Simulation summary

crystal  symmetry  theory  remark  alloy formation enthalpy from the Cm parent compounds Mg₂CdZnSe₄ and Mg₂CdZnS₄ [meV/atom]
Mg2CdZnSe2S2  Cm  r2SCAN+D3(BJ)-ATM  doubtful: it includes the strain energy of another functional's geometry  4.748
monoclinic Mg₂CdZnSeS₃  Cm  vdW-DF-C09  -  4.291